DFT results

Crystal, Space group, System, Method, Remark, Result
NbAgGa2, P4/mmm, -, HSE06, -, density of states N(E) averaged over approximately EF ± 0.2 eV 0.210 states/eV per atom
Ag5Cu3, P4/mmm, -, HSE06, -, bulk elastic modulus 96 GPa
InGa3P3Sb, R3m, +0.5% isotropic strain within the (0001) plane, PBEsol, without LO-TO splitting, ω_max(Γ) 356 cm^-1
AlLuO3, P-6m2, -, HSE06, -, calculated direct band gap 4.455 eV
CdMg3ZnS2Te3, Cm, -2.4% isotropic strain within the (001) plane, HISS, -, calculated direct band gap 2.545 eV
PtSiS, Pca21, -, PBEsol, -, harmonic mean of the directional hole effective masses 0.389 m_e; G_VRH 89.16 GPa; Hill-averaged Young's modulus 226.7 GPa; ν_VRH 0.272; isotropic aggregate VP 5.673 km s⁻¹
ScAu2Sn, P4/mmm, -, AM05, -, formation enthalpy -0.56 eV per atom
MgCd3SeS3, R3m, -, LDA, -, formation enthalpy -0.85 eV per atom
Na2In2SeTe3, C2, -, r2SCAN, -, transverse elastic wave velocity in the polycrystal 1.252 km s⁻¹; θD from the mean sound velocity 127.0 K
In4NPAs2, P3m1, -, PBEsol, -, θD from the mean sound velocity 243.4 K
MoIr5, Cmmm, -, PBEsol, -, θD from the mean sound velocity 455.5 K
LiTaIrAl, F-43m, -, PBEsol, without LO-TO splitting, ω_max(Γ) 458 cm^-1